First-principles data

Gd3InO6 (C2/m) by r2SCAN => formation energy -3.22 eV per atom
tetragonal Na₂MnOF₄ (P4/m, No. 83) by r²SCAN+U => formation energy -2.61 eV per atom
BaNiGe (Pnma) by r²SCAN+rVV10 => formation energy -0.55 eV per atom
Pr2MgGe2 (P4/mbm) by r2SCAN => formation energy -0.85 eV per atom
Ga12O17 (P63/mmc) by r2SCAN => formation energy -1.97 eV per atom
Ba2SrCl6 (P-3m1) by r²SCAN+rVV10 => formation energy -2.98 eV per atom
AgIn (Pnma) by r2SCAN => formation energy -0.03 eV per atom
tetragonal EuRu₂P₂ (I4/mmm, No. 139) by r²SCAN+rVV10 => formation energy -1.08 eV per atom
tetragonal CsRuP (P4/nmm, No. 129) by r²SCAN+rVV10 => formation energy -0.65 eV per atom
trigonal LaHf₂N₃ (P-3m1, No. 164), spin-unpolarized by r2SCAN => formation energy -1.84 eV per atom
rhombohedral Rb₂Ca(SeO₃)₂ (R-3m, No. 166) by r2SCAN => formation energy -1.81 eV per atom
rhombohedral AgPdO₃ (R-3, No. 148) by PBEsol => formation energy -0.26 eV per atom
Er2Rh3Zn (P-3m1) by r2SCAN => formation energy -0.81 eV per atom
AgPbUCl6 (P-3) by r²SCAN+rVV10 => formation energy -1.69 eV per atom
orthorhombic YbMnB₄ (Cmmm, No. 65) by r2SCAN => formation energy -0.61 eV per atom
triclinic Ni₄MnO₈ (P1, No. 1) by r²SCAN+U => formation energy -1.10 eV per atom